{"compound": "La₄Pd₂Ag₅", "space_group": "P2/m, #10", "system": "(001) surface, 8.9 Å slab", "method": "DFT-HSE06", "calculated band gap [eV]": 0.00}
{"compound": "CaMgPt2Al", "space_group": "I-4m2", "system": "(100) surface, 12.3 Å film", "method": "r²SCAN+D3(BJ)", "remark": "doubtful: it includes the strain energy of another functional's geometry", "surface energy [J/m2]": 1.40}
{"compound": "Mg₂CdZn₂O₅", "space_group": "I-4m2, #119", "system": "Li-on-Cd substitution, 1-in-5 replacement", "method": "DFT-r2SCAN", "remark": "doubtful: the moment doesn't fit the electron count, so bands are partly filled on this k-mesh", "net spin moment of the cell [μB]": 0.557, "largest spin moment on one atom [μB]": 0.068}
{"compound": "MnRh6Al5", "space_group": "Cmmm", "system": "(010) surface, 6.3 Å film", "method": "DFT-HSE06", "remark": "doubtful", "spin polarisation near the Fermi level [%]": 18.50}
{"compound": "GdPdIn", "space_group": "P31m, #157", "system": "neutral In vacancy, supercell size: 27 atoms", "method": "DFT-PBEsol", "mean outward shift of the defect site's first shell of neighbours [Å]": -0.019, "largest shift of a host atom [Å]": 0.172}
{"compound": "Rb₃RhH₆", "space_group": "Fm-3m, #225", "system": "(110) surface, 6.1 Å slab", "method": "DFT-HSE06", "calculated smallest direct gap [eV]": 2.974}
{"compound": "Zn₂In₃", "space_group": "P6₃/mmc, #194", "system": "Hg-on-In substitution (10-fold site), 1-in-18 replacement", "method": "DFT-HSE06", "density of states within about 0.4 eV of the Fermi level [states/eV per atom]": 0.340}
{"compound": "Ta₃Al", "space_group": "Cmcm, #63", "experiment": "Ta3Al (phase not stated): formation enthalpy = -37.2 kJ/mol (298 K, Knudsen effusion mass spectrometry)", "method": "DFT-HSE06", "remark": "doubtful: it includes the strain energy of another functional's geometry", "formation energy [eV/atom]": -0.23}
{"compound": "LaYPd₂", "space_group": "P4/mmm, #123", "system": "Ag-on-Pd substitution, 1-in-16 replacement", "method": "DFT-HSE06", "remark": "doubtful: it includes the strain energy of another functional's geometry", "substitution energy [eV]": 1.34}
{"compound": "VMo₄GeSi₂", "space_group": "I4/mcm, #140", "system": "(101) surface, 10.8 Å slab", "method": "HSEsol", "calculated band gap [eV]": 0.00}
{"compound": "Bi₃SbSe₄Cl₄", "space_group": "Cm, #8", "method": "rVV10", "density [g/cm³]": 5.550, "mean distance to the nearest neighbour [Å]": 2.852, "lattice constant a [Å]": 12.01, "lattice constant b [Å]": 8.300, "lattice constant c [Å]": 9.361, "β of the conventional cell [°]": 129.3}
{"compound": "pyrochlore Y₂Mo₂O₇", "system": "Cr-on-Mo substitution, 1-in-8 replacement", "method": "HSE12s", "net spin moment of the cell [μB]": 16, "largest spin moment on one atom [μB]": 2.708}
{"compound": "Y₄ZnGa₃", "space_group": "Imm2, #44", "system": "(010) surface, 10.7 Å slab", "method": "r²SCAN+SOC", "remark": "doubtful: it includes the strain energy of another functional's geometry", "surface energy [J/m2]": 1.37}
{"compound": "ordered Sc₀.₆₂₅Al₀.₃₇₅N", "space_group": "P2/m, #10", "system": "Hg-on-Al substitution (site 1 of 2), 1-in-6 replacement", "method": "DD-RSH-CAM", "calculated widest gap near the Fermi level [eV]": 0.592, "calculated gap between filled and empty levels [eV]": 0.000}
{"compound": "ZnPS₃", "space_group": "P-1, #2", "system": "two-dimensional structure, 2 monolayers", "method": "HISS", "electron affinity [eV]": 2.78}
{"compound": "Ti₆GaC", "space_group": "R-3, #148", "system": "(11-20) surface, 3.9 Å slab", "method": "PET-OMat-S (machine-learned potential)", "surface energy [J/m2]": 1.81}
{"compound": "WNi2", "space_group": "P6/mmm", "method": "PBEsol+DMFT", "largest lasting moment of a d shell in the paramagnet [μB]": 0.079, "largest instantaneous moment of a d shell [μB]": 1.048, "mass enhancement of the quasiparticles": 1.295}
{"compound": "Fe₂Ir₃", "space_group": "R-3m, #166", "method": "DFT-r2SCAN", "density of states within about 0.2 eV of the Fermi level [states/eV per atom]": 0.905, "spin polarisation near the Fermi level [%]": -20.14, "largest spin moment on one atom [μB]": 3.078}
{"compound": "RhAl8", "space_group": "I4/mmm", "system": "(100) surface, 12.6 Å film", "method": "r²SCAN+SOC", "density of states within about 0.2 eV of the Fermi level [states/eV per atom]": 0.426}
{"compound": "RbAg₃Te₂", "space_group": "P-1, #2", "system": "Mn-on-Ag substitution (next to 7 Ag and 3 Te), 1-in-18 replacement", "method": "DFT-r2SCAN", "lattice constant a [Å]": 4.568, "lattice constant b [Å]": 9.079, "lattice constant c [Å]": 9.413, "mean distance from the doped site to its 10 nearest neighbours [Å]": 3.026, "change in volume per atom [%]": -0.043}
{"compound": "MgCr₂Te₄", "space_group": "Fd-3m, #227", "system": "neutral Cr vacancy, 28-atom cell, μ_i = μ_i(pure element)", "method": "DFT-PBEsol", "formation energy [eV]": 1.77}
{"compound": "BaSrPt", "space_group": "P3m1, #156", "system": "neutral Ba vacancy, supercell size: 27 atoms", "method": "r²SCAN+SOC", "density of states within about 0.4 eV of the Fermi level [states/eV per atom]": 0.501}
{"compound": "TaVN", "space_group": "P3m1, #156", "system": "Mo-on-Ta substitution, 1-in-9 replacement", "method": "DFT-r2SCAN", "lattice constant a [Å]": 2.984, "lattice constant c [Å]": 4.632, "mean distance from the doped site to its 3 nearest neighbours [Å]": 2.163, "change in volume per atom [%]": -0.583}
{"compound": "ZrSn₄S₁₀", "space_group": "C2/m, #12", "system": "two-dimensional structure, 2 monolayers", "method": "HSE06+D3(BJ)", "calculated band gap [eV]": 1.82}